Calculated properties

According to HSE06 hybrid DFT, Cu substituting for Hf in Hf2S (P63/mmc) (1 in 16) has a ΔE_sub of 1.60 eV.

At the HSE06+D3(BJ) level, chlorine incorporated on the sulfur sublattice (ClS) in 2H-TaS₂ (1 in 16) (remark: doubtful: the cells may differ in a second way, such as a distortion that only some of them made, so their differences needn't come from the stated change) shows a ΔE_sub of -0.70 eV.

According to r2SCAN meta-GGA, aluminum incorporated on the germanium sublattice (AlGe) in rhombohedral NiSr₂Ge (R3m) (1 in 7) has a ΔE_sub of 1.03 eV.

At the PET-OMat-S (machine-learned potential) level, cobalt incorporated on the nickel sublattice (CoNi) (14-fold site) in orthorhombic Ni₃B (Cmcm) (1 in 18) shows a ΔE_sub of 0.31 eV.

According to r2SCAN meta-GGA, Se substituting for As (site 2 of 3) in In6As5Sb (P-1) (1 in 10) has a ΔE_sub of -1.04 eV.

According to r2SCAN+SOC, phosphorus incorporated on the nitrogen sublattice (PN) (next to 2 Al, 1 Ga and 3 Sc) in monoclinic AlGa₃Sc₂N₆ (C2/m) (1 in 18) has a ΔE_sub of 4.00 eV.

At the r2SCAN meta-GGA level, Ta substituting for Zr in ZrV2Ga4 (I4/mmm) (1 in 4) shows a ΔE_sub of 1.59 eV.

At the DFT-LDA level, P substituting for Si (site 6 of 14) in GeSi7 (P1) (1 in 28) (remark: doubtful: it includes the strain energy of another functional's geometry) shows a ΔE_sub of 0.14 eV.

At the HSE06 hybrid DFT level, tellurium incorporated on the magnesium sublattice (TeMg) (4-fold site) in orthorhombic Mg₂SiO₄ (Cmc2₁) (1 in 20) shows a ΔE_sub of 9.40 eV.

At the PET-OMat-S (machine-learned potential) level, Pt substituting for Pd in Pd3In7 (Im-3m) (1 in 12) shows a ΔE_sub of -0.18 eV.

According to GGA-PBEsol, tellurium incorporated on the antimony sublattice (TeSb) in permingeatite (Cu₃SbSe₄) (1 in 4) has a ΔE_sub of 0.87 eV.

According to GGA-PBEsol, bismuth incorporated on the zirconium sublattice (BiZr) in trigonal Ti₂ZrN₃ (P3̄m1) (1 in 8) has a ΔE_sub of 8.02 eV.

According to GGA-PBEsol, beryllium incorporated on the aluminum sublattice (BeAl) (site 1 of 3) in hexagonal Al₅Mo (P6₃22) (1 in 40) has a ΔE_sub of 0.87 eV.

According to PET-OMat-S+D3(BJ) (machine-learned potential), P substituting for Se in 1T-SnSe2 (P-3m1) (1 in 18) has a ΔE_sub of 1.45 eV.

At the r2SCAN meta-GGA level, copper incorporated on the silver sublattice (CuAg) (site 1 of 2) in tetragonal GaAg₃Pd₁₂ (P4/mmm) (1 in 6) (remark: doubtful) shows a ΔE_sub of -0.03 eV.

At the SOGGA level, scandium incorporated on the tungsten sublattice (ScW) in scheelite WCaO₄ (1 in 8) (remark: doubtful: it includes the strain energy of another functional's geometry) shows a ΔE_sub of 4.91 eV.

According to r2SCAN meta-GGA, tin incorporated on the platinum sublattice (SnPt) in A15 PtCr₃ (1 in 8) has a ΔE_sub of 1.03 eV.

At the HSE06 hybrid DFT level, antimony incorporated on the silicon sublattice (SbSi) (site 1 of 2) in two-layer pseudowollastonite (CaSiO₃) (1 in 6) shows a ΔE_sub of 6.96 eV.

According to GGA-PBEsol, Sn substituting for Mg in Mg2C3 (C2/m) (1 in 24) (remark: doubtful: the cell isn't fully relaxed) has a ΔE_sub of 2.94 eV.

According to r2SCAN meta-GGA, Ni substituting for Pd in CaPdPtGe2 (I-4m2) (1 in 5) has a ΔE_sub of 0.44 eV.

According to MS2, Sb substituting for Ru in RuB2 (Pmmn) (1 in 8) (remark: doubtful: it includes the strain energy of another functional's geometry) has a ΔE_sub of 6.01 eV.

At the GGA-PBEsol level, cadmium incorporated on the aluminum sublattice (CdAl) in orthorhombic AlCuSTe (I2₁2₁2₁) (1 in 8) shows a ΔE_sub of 0.93 eV.

According to r2SCAN meta-GGA, arsenic incorporated on the phosphorus sublattice (AsP) in tetragonal ordered Mg₀.₅Hg₀.₅SnP₂ (I4̄) (1 in 16) has a ΔE_sub of -0.01 eV.

At the SevenNet-0 (machine-learned potential) level, bismuth incorporated on the silicon sublattice (BiSi) in orthorhombic ordered ZnSn₀.₅Si₀.₅N₂ (Pmn2₁) (1 in 4) shows a ΔE_sub of 5.67 eV.